Simulation summary

1. intermetallic MgCdAgCu in F222, No. 22: DFT-HSE06 (remark: doubtful: the cell and its end members may not have kept one structure) excess enthalpy over a mechanical mixture of I4/mmm MgAg2Cu and I4/mmm MgCd2Cu -26.45 meV/atom
2. ordered Cs0.5Na2.5Bi (11-20) in P3m1, No. 156, 10.9 Å thick film: DFT (LDA) ionization potential (IP) 2.7 eV
3. NaLiTe in Pnma, (010) surface, 6.8 Å film: DFT-HSE06 ionization potential (IP) 5.3 eV
4. intermetallic V3Cr5 in P4/mmm, No. 123, neutral Cr vacancy (Vac(Cr)) (next to 8 V), 32-atom supercell: DFT-PBEsol electronic density of states near the Fermi level (within about 0.4 eV) 0.786 states/eV per atom
5. Cu2HgSiS4 (100) in I-42m, No. 121, 5.4 Å thick film: HSEsol+SOC conduction band minimum below the vacuum level 4.7 eV
6. intermetallic Ag5CuAl4 in Pm, No. 6, neutral Ag vacancy (VAg) (site 5 of 5), 40-atom supercell: DFT-r2SCAN electronic density of states near the Fermi level (within about 0.4 eV) 0.243 states/eV per atom
7. Co2FeSi in Fm-3m, Rh substituting for Co, 1 in 16: DFT-r2SCAN substitution energy E_sub 0.0 eV
8. intermetallic CaMg3Bi3 in R-3, No. 148, neutral Mg vacancy (VMg), 28-atom supercell: DFT-PBEsol avg. 1NN radial relaxation around the defect (+ outward, − inward) -0.288 Å, largest atomic shift in the host crystal 2.214 Å